Calculated properties

tetragonal H5 K3 Zn1 (I4/mcm, tetragonal) by r2SCAN meta-GGA => highest polar longitudinal frequency 1558 cm-1
rhombohedral Ba1 O3 Zr1 (R-3c, rhombohedral), p-type transport by HSE06 with spin–orbit coupling => Seebeck coefficient at 600 K (doping 1e+18 per cm³) 813 μV/K, Seebeck coefficient at 600 K (doping 1e+19 per cm³) 614 μV/K, Seebeck coefficient at 600 K (doping 1e+20 per cm³) 416 μV/K, Seebeck coefficient at 600 K (doping 1e+21 per cm³) 220 μV/K
rhombohedral Al4 As4 Cd1 S1 (R3m, rhombohedral) by r2SCAN meta-GGA (remark: without LO-TO splitting) => highest zone-center phonon 457 cm⁻¹
orthorhombic C4H4Li2O6 (C2221, orthorhombic) by r2SCAN meta-GGA (remark: signs depend on the cell's orientation) => second-harmonic coefficient (d14) 0.10 pm/V
tetragonal Cu1 Ge2 Hf1 (P4/nmm, tetragonal) by r2SCAN meta-GGA => vibrational free energy (50 K) 28 meV/atom, vibrational free energy (100 K) 25 meV/atom, vibrational free energy (200 K) 5 meV/atom, vibrational free energy (298 K) -25 meV/atom, vibrational free energy (600 K) -162 meV/atom, vibrational free energy (1000 K) -403 meV/atom
monoclinic Ca3 Ga2 N4 (C2/c, monoclinic), n-type conduction by HSE06 with spin–orbit coupling => Seebeck coefficient at 300 K (doping 1e+18 per cm³) -327 μV/K, Seebeck coefficient at 300 K (doping 1e+19 per cm³) -146 μV/K, Seebeck coefficient at 300 K (doping 1e+20 per cm³) -46 μV/K
LT-Li6PS5I by r2SCAN meta-GGA => rms displacement at 298 K (Li, a) 0.175 Å, rms displacement at 298 K (Li, b) 0.179 Å, rms displacement at 298 K (Li, c) 0.174 Å, rms displacement at 298 K (P, a) 0.104 Å, rms displacement at 298 K (P, b) 0.105 Å, rms displacement at 298 K (P, c) 0.106 Å
orthorhombic Mg2 O1 Se1 (Pmmn, orthorhombic) by r2SCAN meta-GGA => volume 15.1 Å³ per atom
monoclinic Cd2 Te3 Zn1 (Cc, monoclinic), n-type conduction by r2SCAN with spin–orbit coupling => highest power factor over relaxation time (with a coefficient of at least 100 microvolt per K, 900 K) 5.9 ×10¹⁰ W/(m K² s)
Ni3Ga7 (Im-3m) by HSE06 with spin–orbit coupling => undoped carriers of each sign (300 K) 3e+21 per cm³, undoped carriers of each sign (600 K) 3e+21 per cm³, undoped carriers of each sign (900 K) 3.1e+21 per cm³
monoclinic As3 Cd2 P1 Sn2 (C2, monoclinic), p-type transport by r2SCAN with spin–orbit coupling (remark: The undoped crystal's own electrons and holes change the coefficient by 10 μV/K or more up to 10¹⁸ per cm³ at 300 K, up to 10¹⁹ at 600 K and up to 10¹⁹ at 900 K, and the second set's often at heavier doping and lower temperature too. Those values, of which some even have their sign reversed, hang on the gap, and on giving electrons and holes the same relaxation time. r2SCAN usually makes a gap too narrow. HSE06 gives these bands a gap of 0.50 eV) => Seebeck coefficient at 900 K (doping 1e+18 per cm³) -70 μV/K, Seebeck coefficient at 900 K (doping 1e+19 per cm³) 169 μV/K, Seebeck coefficient at 900 K (doping 1e+20 per cm³) 252 μV/K, Seebeck coefficient at 900 K (doping 1e+21 per cm³) 113 μV/K
monoclinic Cd1 Cu1 Ga1 S3 (Cm, monoclinic), p-type transport by HSE06 with spin–orbit coupling => Seebeck coefficient at 900 K (doping 1e+18 per cm³) 680 μV/K, Seebeck coefficient at 900 K (doping 1e+19 per cm³) 483 μV/K, Seebeck coefficient at 900 K (doping 1e+20 per cm³) 286 μV/K, Seebeck coefficient at 900 K (doping 1e+21 per cm³) 106 μV/K
orthorhombic Ba1 O3 Pd1 Sr1 (Imm2, orthorhombic) by r2SCAN meta-GGA => largest longitudinal e 0.27 C/m², largest longitudinal d 3.1 pC/N, largest shear d 9.1 pC/N, size of hydrostatic d 1.1 pC/N, largest longitudinal g 18.9 mV m/N, largest thickness coupling k2 0.3 %
orthorhombic As2 Ni3 O8 (Cmce, orthorhombic) by r2SCAN+U => mean phonon frequency (Ni) 225 cm-1, mean phonon frequency (As) 329 cm-1, mean phonon frequency (O) 484 cm-1
AgRuO3 (R-3) by r2SCAN meta-GGA => highest phonon frequency 625 cm-1, mean phonon frequency 315 cm-1, Debye temperature of the mean phonon frequency 604 K, widest phonon gap 65 cm-1, zero point energy 58.6 meV/atom, isochoric specific heat at 298 K 0.387 J/(g K)
tetragonal Ba3 Bi2 O6 (I4/mmm, tetragonal), n-type conduction by r2SCAN with spin–orbit coupling (remark: The undoped crystal's own electrons and holes change the coefficient by 10 μV/K or more up to 10¹⁸ per cm³ at 600 K and up to 10¹⁹ at 900 K, and the second set's often at heavier doping and lower temperature too. Those values, of which some even have their sign reversed, hang on the gap, and on giving electrons and holes the same relaxation time. r2SCAN usually makes a gap too narrow. HSE06 gives these bands a gap of 1.01 eV) => highest power factor over relaxation time (300 K) 19 ×10¹⁰ W/(m K² s), highest power factor over relaxation time (600 K) 29 ×10¹⁰ W/(m K² s), highest power factor over relaxation time (900 K) 35 ×10¹⁰ W/(m K² s)